{"formula": "NaLiTiF6", "sg": "P312", "xc": "r2SCAN", "remark": "doubtful: it includes the strain energy of another functional's geometry", "energy of mixing from Li2TiF6 and Na2TiF6 in the P-31m structure [meV/atom]": 16.62}